KAg2In3 in P6/mmm
functional: r²SCAN
bulk modulus: 44 GPa

Rb3CuSe2 in R-3c
functional: r2SCAN+rVV10
bulk modulus: 19 GPa

Cs4ZnP2 in R-3m
functional: r²SCAN
bulk modulus: 14 GPa

Pt3ZnB in R-3m
functional: r²SCAN
bulk modulus: 187 GPa

InAlP2 in P-4m2
functional: r²SCAN
bulk modulus: 79 GPa

pyrite-type ZnSe2
functional: GGA-PBEsol
bulk modulus: 69 GPa

ZnSnBiAs in R3m
functional: r2SCAN+rVV10
bulk modulus: 50 GPa

YZrGa in I4/mmm
functional: GGA-PBEsol
bulk modulus: 81 GPa

Sr2Hf3O8 in C2/m
functional: r²SCAN
bulk modulus: 119 GPa

Pd4GaGe3 in Cm
functional: r²SCAN
bulk modulus: 130 GPa

GaZr3Te3 in P2_1/m
functional: GGA-PBEsol
bulk modulus: 62 GPa

Li3OCl in Pm-3m
functional: r²SCAN
bulk modulus: 57 GPa

Cu8Zn2Si in C2/m
functional: r²SCAN
bulk modulus: 153 GPa

CrZr31N32 in Pm-3m
functional: GGA-PBEsol
bulk modulus: 266 GPa

La3CdAlS7 in P6_3
functional: r²SCAN
bulk modulus: 57 GPa

Mn16Rh15HgSi16 in Cm
functional: r²SCAN
bulk modulus: 151 GPa